Calculated properties

| compound | space group | case | functional | result |
|---|---|---|---|---|
| MnLuSi₃ | P6₃/mmc | - | PBE | largest spin moment on one atom 1.220 μB |
| InGaO3 | I4/mcm | at 2.5 GPa | PBEsol | lattice constant a 5.397 Å; lattice constant c 7.317 Å; density 7.247 g/cm³; mean distance to the nearest neighbour 1.982 Å; shortest distance from In to its first shell of neighbours 2.227 Å; longest distance from In to its first shell of neighbours 2.227 Å |
| cubic LaAlO3 | Pm-3m | -0.8% biaxial strain in the (001) plane | PBE | electron effective mass 0.56 electron masses |
| Zn₂Hg₂CdTe₅ | Imm2 | - | PBEsol | longest distance from Zn to its first shell of neighbours 2.661 Å |